| Crystal | Space group | Theory | ΔHf [eV/atom] |
|---|---|---|---|
| MgHf3Mo | No. 143 | DFT-r2SCAN | -0.03 |